Calculated properties

Sm5ZnBi3 [P63/mcm] | r²SCAN | ρ: 9.38 g/cm3 | ΔE vs. competing phases: 29 meV/atom | electronic DOS g(EF): 0.79 per eV per atom
RbCoF4 [P4/mbm, #127] | HSE06 | largest atomic magnetic moment: 3.15 μ_B | volume magnetization μ0M: 0.00 T | energetic preference for ferromagnetism over the lowest-lying alternative ordering: -79 meV per magnetic atom
VMoCl4 [P2/c, #13] | r2SCAN+U+rVV10 | E_form: -1.26 eV per atom
BaZrTeSe2 [Pnma, #62] | r2SCAN+D3 | net magnetization: 0.00 μ_B/atom
SrHfN2 [P4/nmm, #129] | HSE06 | E_form: -1.44 eV per atom
Zr3TiCu2 [P4mm, #99] | r²SCAN | average volume per atom: 18.2 Å^3/atom
CsBaI3 [Pnma, #62] | r2SCAN+rVV10 | E_form: -1.97 eV per atom
L12 NiPt3 | r²SCAN | shear modulus: 95 GPa | Young's modulus of elasticity: 254 GPa
CrTi(BO3)2 [R-3, #148] | r2SCAN+U | theoretical band gap: 1.54 eV
Mg3Ru8Sn5 [Pm-3m, #221] | r²SCAN | net magnetization: 0.00 μ_B/atom
NaCuCdI4 [I-4, #82] | r²SCAN | net magnetization: 0.00 μ_B/atom
Na3BO3 [P21/c] | r²SCAN | E_form: -2.14 eV per atom